According to HSE06-D3(BJ)//r²SCAN+rVV10, the reaction Ba* + 2 F* + 2 HCl(g) → Ba vacancy + BaCl2(g) + 2 HF(g) at a top Ba atom (originally bonded to 7 F) on (111) surface of BaF2 (1.48 nm² cell) (remark: r2SCAN+rVV10 missed its lab check on which materials etch) has an overall reaction energy per atom removed of 5.26 eV. At the optB88-vdW//rev-vdW-DF2 level, Mo(PF3)6(g) + 2 SiH4(g) → MoSi2(s) + 6 PF3(g) + 4 H2(g) (remark: this method missed its lab check, putting depositions too far uphill) shows a reaction free energy with each gas at 1 bar (200 °C) of -3.66 eV, a reaction free energy with each gas at 1 bar (300 °C) of -4.68 eV and a reaction free energy with each gas at 1 bar (400 °C) of -5.70 eV. According to spin-polarized r²SCAN+rVV10 on geometries relaxed without spin, the short-circuited VN(111)/wz-ZnO(0001)/VN(111) heterostructure with each electrode terminated by its V plane (8 cation planes thick, rock-salt VN strained to fit the film, single domain) (remark: the same calculation in r2SCAN+rVV10 missed its lab check; an electrode reconstructed; an interface reacted; carriers spilled into the film in r2SCAN+rVV10, so barriers and fields reflect a pinned band edge, not the interface; includes any change in the interface's bonding) has a change in the electron barrier on polarization switching (pointing away from the electrode minus toward it) of -1.28 eV. At the DFT-r2SCAN level, a Zn atom (bonded to 4 O; 3.84 Å from the defect) at an O vacancy (charge 0; the missing O was bonded to 3 Ga; nearest metals Ga at 1.5 Å, Ga at 1.9 Å, Ga at 2.1 Å, Zn at 3.2 Å and Zn at 3.6 Å) in a-Ga-Zn-O (cation ratio Ga:Zn = 1:1) (remark: not checked against measurements; a learned potential made the glass; includes a lasting rearrangement of the glass; with the core hole its sign may differ) shows an initial-state Zn 1s binding-energy shift (relative to its element's mean in the defect-free film) of -0.16 eV and an initial-state Zn 1s binding-energy shift (relative to the same atom without the defect) of -0.05 eV. At the DFT-PBEsol level, layered hexagonal AlN alloyed with Y (33.3% of the cation sublattice), flat layers imposed (clamped to the wurtzite phase's (0001) plane at +3% biaxial strain, one quasi-random Al32Y16N48 cell) (remark: the same calculation in HSE06 missed its lab check) shows a calculated band gap (counting any defect levels) of 1.35 eV. According to DFT-r2SCAN, an O atom (bonded to 3 In and 1 Ga; 3.56 Å from the defect) at an O vacancy (charge 0; the missing O was bonded to 4 In; nearest metals In at 1.8 Å, In at 2.1 Å, In at 2.3 Å, In at 2.7 Å and Ga at 3.7 Å) in a-In-Ga-O (cation ratio In:Ga = 2:1) (remark: such values missed their lab check; a learned potential made the glass) has a quadrupole coupling C_Q of ¹⁷O of -2.54 MHz and a field-gradient asymmetry η of 0.28. According to transition-state theory with Eckart tunneling on PBE0-D3(BJ)//ωB97X-D3(BJ), the gas-phase reaction HfCp2Cl2 + SiH(OSiH3)3 → HfHCpCl2 + Si(OSiH3)3(cyclo[CHCHCHCHCH]) (second reactant: a molecular model of a hydride; surface modeled: silica) (remark: not checked against measurements) has a log10 of the rate constant in cm³ molecule⁻¹ s⁻¹ (100 °C, high-pressure limit) of -38.4, a log10 of the rate constant in cm³ molecule⁻¹ s⁻¹ (200 °C, high-pressure limit) of -33.9, a log10 of the rate constant in cm³ molecule⁻¹ s⁻¹ (300 °C, high-pressure limit) of -30.8 and a log10 of the rate constant in cm³ molecule⁻¹ s⁻¹ (400 °C, high-pressure limit) of -28.7. At the harmonic transition-state theory on r²SCAN+rVV10//rev-vdW-DF2 level, the reaction MoCp(CO)2(NO)* → Mo(CO)2(NO)* + (Cp)* on Mo(110) precovered with 4.6 NH per nm² (1.75 nm² cell) (remark: the same calculation in rev-vdW-DF2 missed its lab check on clean surfaces' barriers; an adsorbed state may be short-lived; the barrier may be far too high, as the path may not begin at the reactant's lowest pose; DFT didn't follow the whole path; may be too fast, as any rise to the separated fragments isn't counted) shows a log10 of the forward rate constant in s⁻¹ (200 °C) of -15.6, a log10 of the forward rate constant in s⁻¹ (300 °C) of -10.5 and a log10 of the forward rate constant in s⁻¹ (400 °C) of -6.9. At the DFT-r2SCAN level, Al on Y's site next to Al on Y's site in cubic Y2O3 (space group Ia-3) (charge 0, C1 symmetry, atom: the defect's Al with the shorter distance to its nearest O, with 4 O as neighbours) (remark: the structure may be metastable in r2SCAN) shows a single-atom (Einstein) wavenumber (stiffest axis, with all other atoms held) of 459 cm-1, a single-atom (Einstein) wavenumber (middle axis, with all other atoms held) of 429 cm-1 and a single-atom (Einstein) wavenumber (softest axis, with all other atoms held) of 399 cm-1. According to r²SCAN+rVV10, the band of the antisymmetric Ge-Si stretch of SiH2 bonded to two Ge (one mode per cell) at the reacting site before the step SiH2* → Si* + H2(g) (bridging the two atoms of one dimer (Ge and Ge)) on otherwise H-covered Si(001)-2×1, with its top layer of Ge (2.4 nm² cell) has a mean length of the stretching bonds of 2.337 Å and a Cartesian force constant between the bond's two atoms (along the bond) of 9.4 eV/Å². According to DD-PBE0 on HSE06 geometries, interstitial vanadium (V, which isn't a vacancy) in zinc-blende SiGe (space group F-43m) (an ordered alloy, charge 0, spin 1/2, about C3v symmetry, nucleus: V with 4 Si at 2.42 to 2.53 Å and 6 Ge at 2.78 to 2.85 Å, part of the defect and with the most spin) (remark: the ground state is unsure) has a net spin on the atom (in its Voronoi cell) of 0.902 electrons. At the r²SCAN with semicore states level, an O atom (bonded to 3 In at 2.07 to 2.12 Å) in amorphous In-Ga-Zn-O (In:Ga:Zn = 2:1:2) (defect-free, quenched sample 6) (remark: such values missed their lab check; a learned potential made the glass) shows a quadrupole coupling C_Q of ¹⁷O of 4.98 MHz. At the r²SCAN-D4//ωB97X-D3(BJ) level, the gas-phase allyl/hydride exchange Ni(C3H5)Cp + SiH(CH3)3 → Ni(H)Cp + Si(CH2CHCH2)(CH3)3 (remark: not checked against measurements; the saddle lies below the separated products; part of the path wasn't followed, so the barrier may be higher) shows an activation enthalpy at 298 K (from separated reactants, singlet path) of 114.4 kJ/mol. At the r²SCAN+rVV10//rev-vdW-DF2 level, H2O* → OH* + H* on Ru(0001) already carrying 2.9 × 10¹⁴ CH2CHCH2/cm² (1.02 nm² cell) (remark: the same calculation in rev-vdW-DF2 missed its lab check on clean surfaces' barriers; any barrier to entering the layer is left out) shows an energy of the transition state relative to the gas-phase reactant of 0.04 eV. At the r²SCAN+rVV10 level, the band of the rock of NH2 bonded to Hf and Si (mixed with the twist of NH2 bonded to Hf and Si; one mode per cell) at the reacting site before the step N-HfCl3* + N2H4 → N-HfCl2(NHNH2)* + HCl (earlier: HfCl4 binds at N-H and loses Cl as HCl) on β-Si3N4(0001) with surface densities of 6.0 nm⁻² for NH2 and 6.0 nm⁻² for NH (1.5 nm² cell) (remark: not checked against measurements; less sure, as it couples to atoms that were held) shows an infrared intensity (per cell, field normal to the surface) of 0.4 km/mol. At the DFT-r2SCAN level, a Ga atom (bonded to 5 O; 2.57 Å from the defect) at interstitial H (charge +1; as a hydroxyl; nearest metals Ga at 2.4 Å, Ga at 2.4 Å, Ga at 2.6 Å, Zn at 2.7 Å and Zn at 3.1 Å) in a-Ga-Zn-O (cation ratio Ga:Zn = 5:1) (remark: not checked against measurements; a learned potential made the glass; without the cell's charged background, about 0.2 eV higher per unit of positive charge; with the core hole its sign may differ) shows an initial-state Ga 1s binding-energy shift (relative to its element's mean in the defect-free film) of 0.05 eV and an initial-state Ga 1s binding-energy shift (relative to the same atom without the defect) of 0.06 eV. At the DFT-r2SCAN level, cubic ZnS (F-43m) with Br on 6.25% of the S sites (1.6×10²¹ cm⁻³) (periodic array of neutral dopants, at the undoped r2SCAN lattice, site symmetry -43m) (remark: not checked against measurements) shows a mean nearest-neighbor distance of Br of 2.641 Å, a displacement of Br from the lattice site of 0.00 Å and a mean nearest-neighbor distance of the replaced atom in the undoped host of 2.334 Å. At the DFT-HSE06 level, the As(i) defect in ordered Ga0.25Al0.75P (space group P-43m) (an ordered alloy, with the pure elements as reservoirs) (remark: a lower state may be missing; the guest may have taken a host atom's site; not checked against measurements) shows a formation energy with Fermi level at valence band top (charge +4) of 2.33 eV. At the DFT-r2SCAN level, zinc substituting for cobalt at the coincidence interface between Si-terminated CoSi2(111) and β-Si3N4(0001) (one solute atom per 0.49 nm², matched at 4:1 surface cells, rotated by 0°, Si3N4 strained by -1.2% and -1.2%) (remark: not checked against measurements; an idealized interface, with no sites tried inside the Si3N4; depends on the coverage, as the cell is narrow) shows a segregation energy from a substitutional site in bulk CoSi2 (negative if bound) (most stable site) of -0.87 eV. According to HSE06 on r²SCAN geometries, an O atom (bonded to 1 In and 2 Ga; 3.04 Å from the defect) at an O vacancy (charge 0; the missing O was bonded to 3 Ga; nearest metals Ga at 1.4 Å, Ga at 1.9 Å, Ga at 2.3 Å, In at 3.4 Å and Ga at 3.7 Å) in amorphous In-Ga oxide (In:Ga = 1:1) (remark: such values missed their lab check; a learned potential made the glass) has a quadrupole coupling C_Q of ¹⁷O of 5.28 MHz. At the transition-state theory on rev-vdW-DF2//r²SCAN+rVV10 level, the reaction NH2(g) + H* → NH3(g) (abstraction by a radical) at a surface Si atom on H-terminated 2×1 surface of 3C-SiC(001) (1.52 nm² cell) (remark: r2SCAN+rVV10 missed its lab check on barriers; a higher saddle may lie on the way) shows a log10 of the rate of crossing the barrier in s⁻¹ (from the gas at 1 Torr, per free site, 1100 °C) of 4.7, a log10 of the rate of crossing the barrier in s⁻¹ (from the gas at 1 Torr, per free site, 1350 °C) of 4.7 and a log10 of the rate of crossing the barrier in s⁻¹ (from the gas at 1 Torr, per free site, 1600 °C) of 4.8. At the G0W0@ωB97X-D3(BJ)//ωB97X-D3(BJ) level, gaseous Ru(CO)3(py) (name: tricarbonyl(pyridine)ruthenium) (remark: not checked against measurements) shows a binding energy of occupied level 19 (counted from the highest, with levels of like energy grouped) of 18.2 eV, a binding energy of occupied level 20 (counted from the highest, with levels of like energy grouped) of 18.8 eV, a binding energy of occupied level 21 (counted from the highest, with levels of like energy grouped) of 21.5 eV, a binding energy of occupied level 22 (counted from the highest, with levels of like energy grouped) of 25.2 eV, a binding energy of occupied level 23 (counted from the highest, with levels of like energy grouped) of 26.2 eV and a binding energy of occupied level 24 (counted from the highest, with levels of like energy grouped) of 30.2 eV. At the r²SCAN ΔSCF on HSE06 geometries level, an N atom (bonded to 3 Si at 1.77 to 1.82 Å; 2.9 Å from the defect's centre; 0.9 Å into the 4H-SiC from the interface at the C face (000-1) of 4H-SiC) at interstitial H (charge -1; 0.2 Å into the amorphous SiO2 from the interface at the C face (000-1) of 4H-SiC) in a stack of nitrided SiO2 on the (0001) and (000-1) faces of 4H-SiC (remark: atoms' shifts narrowly missed their lab check; one small model of the interface; atoms move off their sites) shows a core-level N 1s binding energy (from the valence band maximum of 4H-SiC, calibrated to one measured line) of 396.28 eV. At the DD-PBE0 level, an O vacancy holding one H in amorphous In-Nb oxide (In:Nb = 5:1) (Fermi level at the conduction band minimum, against ½O2 and ½H2) (remark: a learned potential made the glass; not checked against measurements; single trapped electrons weren't searched, and may be lower in hybrids) shows a standard deviation over sites of the formation energy (charge +1) of 0.22 eV. At the optB86b-vdW on r²SCAN geometries level, Ga migration by the vacancy mechanism in VN (space group P-6m2) (on N's site, paired with a vacancy of N) (remark: the same calculation in r2SCAN missed its lab check; a structure wasn't relaxed in its final electronic state; an upper bound) shows an activation energy of diffusion at a fixed vacancy concentration of 2.69 eV. According to rev-vdW-DF2, the bond-breaking step CHCC* → CH* + C2* on the Al/Cu-terminated (101) slab of θ-CuAl2 (remark: not checked against measurements; the surface itself rearranges) has a reaction energy (each species adsorbed separately) of 0.94 eV. At the r²SCAN+rVV10 level, a shorted capacitor of tetragonal (P4mm) BaTiO3 (001) between Pt(001) electrodes (17 cation planes thick, ending in TiO2, fcc Pt strained to fit the film, abrupt single-domain model, with Nb in place of all the outermost cations at its top interface, polarized toward the top interface) (remark: not checked against measurements; carriers spilled into the film in r2SCAN+rVV10, so barriers and fields reflect a pinned band edge, not the interface in the reference capacitor) shows a shift of the top interface's electron barrier from the stoichiometric interface's of 1.00 eV. At the RPBE on r²SCAN geometries level, Ga at an Ta site in a-Ta39Al14N47 (mean over sites) (remark: not checked against measurements; a learned potential made the glass; some hops don't start from their lowest state; sites were chosen for an easy hop of the host's atom) shows a binding energy to a neighbouring Ta vacancy (positive if they attract) of -0.11 eV, a barrier to hop into a neighbouring Ta vacancy of 0.14 eV and an activation energy of the vacancy hop relative to Ta's own (barrier difference less binding) of -1.39 eV. According to PBE0-D3(BJ)/SMD//B3LYP-D4, the aqueous cleavage of the Si-H bond of Si-H on the dimer of a nine-atom cage cut from Si(100) and capped with H (a cluster model of silicon) by OH⁻ with N(CH3)4⁺ (3 further explicit waters, etchant at 1 mol/L, its parts already together, associative path) (remark: this method missed its lab check; the change with temperature is unreliable) has a log10 of the Eyring rate per bond in s⁻¹ (80 °C, 1 mol/L of preassociated etchant) of 2.5. At the DFT (LDA) level, the perovskite polymorph of LaLuO3 ((110) film at +2% biaxial strain, space group Pnma, pseudocubic axes a ≤ b) (remark: not checked against measurements) shows a lattice constant a of 4.095 Å, a lattice constant b of 4.095 Å, a lattice constant c of 4.187 Å, a volume per formula unit of 70.13 Å³, a mean bond angle at the anions that join octahedra of 142.4 degrees and a largest deviation of a cell angle from 90° of 2.6 degrees. At the LAK on r²SCAN geometries level, the metal atom (of those within 4 Å) whose 1s level changes most at an O vacancy (charge +2) in amorphous InGaZnO4 (remark: such values missed their lab check; a learned potential made the glass; some sites include a lasting rearrangement of the glass) shows a size of the quadrupole coupling C_Q of ⁶⁷Zn (mean over 36 sites where that is Zn) of 36.5 MHz, a size of the quadrupole coupling C_Q of ⁶⁷Zn (lowest of 36 sites where that is Zn) of 11.2 MHz, a size of the quadrupole coupling C_Q of ⁶⁷Zn (highest of 36 sites where that is Zn) of 59.3 MHz, a scatter (1σ) of the size of the quadrupole coupling C_Q of ⁶⁷Zn (over 36 sites where that is Zn) of 14.4 MHz, a size of the quadrupole coupling C_Q of ⁶⁷Zn (mean over the 13 sites where it's bonded to 3 O) of 51.4 MHz and a size of the quadrupole coupling C_Q of ⁶⁷Zn (mean over the 23 sites where it's bonded to 4 O) of 28.2 MHz. At the ωB97M-V/SMD//B3LYP-D4 level, the wet-etch step in which aqueous F⁻ breaks the Si-O bond of the SiO2 cluster model Si(OSiH3)F2-OSiH3 (4 further explicit waters, etchant at 1 mol/L, associative path) (remark: this method missed its lab check; in ωB97M-V/SMD it lies below a neighboring minimum, so is no barrier from that side) shows a Gibbs energy of the fourth transition state relative to the separated reactants (Si-O breaks, 25 °C) of 22.0 kJ/mol.